First-principles data

## Au(111) (clean surface), ordered monolayer of the phosphonic acid C6H2F5O3P (R-PO(OH)2 → RPO3H* + ½ H2, R = pentafluorophenyl), grafting density 2.75 molecules/nm², 1 per simulation cell
optB88-vdW on rev-vdW-DF2 geometries results
remark: this kind of calculation missed its lab check; such changes were mostly too negative; noisy by about 0.05 eV; without the herringbone reconstruction
work function shift ΔΦ on coating: 0.63 eV

## solid Hf2(C8H14NO2)2(OiPr)6 (C8H14NO2 has SMILES COCCN=C(C)C=C(C)[O-]), molecular crystal (hypothetical), prototype: Zr analogue, space group: P-1, f.u. per primitive cell: 1
rev-vdW-DF2 results
ρ: 1.673 g/cm3
lowest optical phonon frequency at Γ: 34 cm⁻¹

## Sc in place of one Si atom 2.1 Å below the Ru/Si-terminated CsCl-type RuSi(110) surface
RPBE on rescaled rev-vdW-DF2 geometries results
remark: the same calculation in rev-vdW-DF2 missed its lab check on pure metals
substitutional energy of Sc at the Si site (μ_Sc and μ_Si from the pure solids): -0.50 eV
segregation energy E_seg with respect to the same type of site at a depth of 4.2 Å (negative if this site is favoured): 0.09 eV

## Rh(PF3)2* → Rh(PF3)* + PF3* on Rh(100)
harmonic transition-state theory on optB88-vdW//rev-vdW-DF2 results
remark: the same calculation in rev-vdW-DF2 missed its lab check on barriers; a ligand is bound by another atom than usual; an earlier saddle may be higher
decadic logarithm of the forward rate coefficient in s⁻¹ at 200 °C: 11.8
decadic logarithm of the forward rate coefficient in s⁻¹ at 300 °C: 11.9
decadic logarithm of the forward rate coefficient in s⁻¹ at 400 °C: 12.0
log10 kb (s⁻¹ per site, unit coverages) at 300 °C: 10.5

## wurtzite gallium(III) nitride (space group P6_3mc, No. 186), As substitutional on N neighboring a Ca substitutional on Ga, charge 0, spin 1/2, about C3v symmetry, nucleus: Ga with 3 N at 1.91 to 1.95 Å and 1 As at 2.28 Å, 2.28 Å from the atom with the most spin, mean of 3 alike
HSE results
remark: the isotropic part lacks core polarization
A_iso(⁶⁹Ga): -51.7 MHz
anisotropic part (A∥ − a_iso)/2 of the ⁶⁹Ga hyperfine interaction: 2.56 MHz

## adsorbed O2 on Ge(110):H with every surface Ge site bearing one H, not dissociated, surface concentration 0.74E14 cm-2
rev-vdW-DF2//r2SCAN+rVV10 results
remark: not checked against measurements; at best metastable, as a reacted form is lower in r2SCAN+rVV10
adsorption energy (negative if bound): -0.09 eV

## bare (-111) surface of monoclinic ZrO2, surface Zr atom (bonded to 6 O, and to S of the adsorbate; 1.1 Å below the adsorbate-free surface's top heavy atom) beside intact adsorbed BuSH, θ = 0.75 nm⁻²
HSE06 ΔSCF on r2SCAN+rVV10 geometries results
remark: its lab check passed, but had no case like this; at best metastable, as a reacted form is lower; less sure for a transition metal in a compound
ΔEB(Zr 3d5/2) relative to the substrate line: 0.09 eV

## amorphous indium zinc oxide with an atomic In:Zn ratio of 1:2, Zn atom (bonded to 4 O; 2.98 Å from the defect) at an O vacancy holding one H (charge -1; as H on metal; the missing O was bonded to 2 In and 2 Zn; nearest metals Zn at 1.9 Å, In at 1.9 Å, Zn at 2.4 Å, In at 2.6 Å and Zn at 3.0 Å)
HSE06 on r2SCAN geometries results
remark: such values missed their lab check; a learned potential made the glass; it may ionize in a larger cell; metals trap two of the electrons, and in HSE06 such forms are almost never as stable as charge +1
⁶⁷Zn C_Q: 18.4 MHz